Computed values

r2SCAN+rVV10 predicts that ordered GdAgTe0.5Se1.5 (space group Cm) has a total magnetic moment per atom of 0.0 μ_B/atom.
r2SCAN+rVV10 predicts that Ba2AsAt (space group R-3m) has a principal EFG component Vzz at the Ba site of 3.40 ×10²¹ V/m², an asymmetry parameter η of the Ba EFG tensor of 0.00, a Ba quadrupolar coupling magnitude of 19.4 MHz, a max. NQR freq. (Ba) of 9.69 MHz, a principal EFG component Vzz at the As site of 2.86 ×10²¹ V/m² and an asymmetry parameter η of the As EFG tensor of 0.00.
HSE06 gives CsFe(CN)3 (space group Fm-3m) a calculated bandgap of 5.1 eV.
r²SCAN gives LaPt3 (space group R-3m) a calculated bandgap of 0.0 eV.
r2SCAN+U gives Co2FeF6 (space group C2/m) a valence band effective density of states Nv at 300 K of 1.5e+21 per cm³, an E(VB) − E(VB−1) in the spin channel of the valence-band maximum of 1.94 eV and a magnitude of the VBM offset between spin channels of 1.20 eV.
r²SCAN gives SrLa2TiN4 (space group Cmcm) a band gap pressure coefficient of -29.6 meV/GPa, a calculated volume deformation potential of the band gap aV of 2.97 eV, a calculated direct-gap volume deformation potential aV of 2.70 eV and a bulk modulus of 100 GPa.
r²SCAN predicts that Ti5Cr7 (space group P-3m1) has a Ti 3d orbital occupancy per atom of 2.8, an occupied Ti 3d band centre relative to EF of -1.20 eV, a Cr 3d orbital occupancy per atom of 5.2 and an occupied Cr 3d band centre relative to EF of -1.61 eV.
r²SCAN predicts that Ho11In6Ge4 (space group I4/mmm) has a Ho 5d orbital occupancy per atom of 2.0, an occupied Ho 5d band centre relative to EF of -1.83 eV, an In 5s orbital occupancy per atom of 1.1, an occupied In 5s band centre relative to EF of -5.57 eV, an In 5p orbital occupancy per atom of 2.4 and an occupied In 5p band centre relative to EF of -1.99 eV.